hexagonal Hf3Zr3In (P63/m, no. 176), point defect Sc_Zr, substitution level 1/12 by DFT-r2SCAN => energy of substitution -0.09 eV
Hf2TiSiC4 (P3m1), (11-20) surface, 5.1 Å film by DFT-HSE06 => electron affinity (EA) 2.40 eV
Zr3V2Ge3 (P63/mcm), neutral V vacancy, 32-atom cell, from the pure elements by PET-OMat-S (machine-learned potential) => ΔEf 2.14 eV
tetragonal Cd3Zn2Te5(100) (I-4m2, no. 119), slab thickness = 8.9 Å by DFT-HSE06 => valence band maximum below the vacuum level 5.73 eV
trigonal Ni5Cu7 (P3m1, no. 156), point defect Pd_Cu (site 1 of 7), doped with 14.3% palladium by DFT (LDA) => average DOS within approximately ±0.4 eV of the Fermi level 1.064 states/eV per atom, spin polarization around the Fermi energy -36.36 %, highest spin moment of any atom 0.643 μB
tetragonal Hf3TaRh2 (P4/mmm, no. 123) by DFT-PBEsol => mean atomic volume 17.7 Å^3/atom
monoclinic RhPoBr (C2/m, no. 12), ultrathin sheet, 1 ML by HSE06+D3 => calculated band-gap energy 2.17 eV
tetragonal YRhBC (P4/nmm, no. 129), point defect Rh_i (q = 0), supercell of 32 atoms by DFT-r2SCAN => average DOS within approximately ±0.4 eV of the Fermi level 0.407 states/eV per atom
monoclinic Co3NiB4 (Cm, no. 8) by DFT-r2SCAN => mass per unit volume 7.520 g cm⁻³, mean nearest-neighbour distance 1.935 Å, lattice constant a 5.745 Å, lattice constant b 5.978 Å, c 3.862 Å, interaxial angle β in the conventional cell 111.8 deg
monoclinic Fe8Ni2In3Ga (Pm, no. 6) by DFT-PBEsol => mass per unit volume 8.959 g cm⁻³, mean nearest-neighbour distance 2.428 Å, lattice constant a 6.590 Å, lattice constant b 4.117 Å, c 7.160 Å, interaxial angle β in the conventional cell 111.0 deg
C14 Laves phase URe2 by mBEEF (remark: doubtful: it includes the strain energy of another functional's geometry) => E_form 0.13 eV per atom
tetragonal TiVSn (I4/mmm, no. 139) by PET-MAD-S 1.6 (machine-learned potential) => isotropic shear modulus μ (Hill approximation) 44.66 GPa, Young's modulus E in the Hill approximation 118.2 GPa, second-order elastic constant C11 126.7 GPa, second-order elastic constant C12 108.8 GPa, second-order elastic constant C13 78.64 GPa, second-order elastic constant C33 230.2 GPa
orthorhombic Ta3WMo2 (Cmmm, no. 65) by DFT-HSE06 (remark: doubtful: it includes the strain energy of another functional's geometry) => E_form -0.09 eV per atom
cubic TiMnRuAl(110) (F-43m, no. 216), slab thickness = 4.2 Å by DFT-PBEsol (remark: doubtful) => magnetic moment 0.65 Bohr magnetons per atom
hexagonal Ti6CuTe2(10-10) (P-62m, no. 189), slab thickness = 12.2 Å by PET-MAD-S 1.6 (machine-learned potential) => E_surf 1.41 J/m²
monoclinic Hf2VS3Se3 (Cm, no. 8) by HSE06+D3(BJ) (remark: doubtful: it includes the strain energy of another functional's geometry) => E_form -1.41 eV per atom